DFT results

DFT (r2SCAN) gives Cu1 S3 V1 [Pnma] a bulk modulus K of 50 GPa.

r2SCAN+rVV10 gives CsInF3 [Fm-3m] a bulk modulus K of 41 GPa.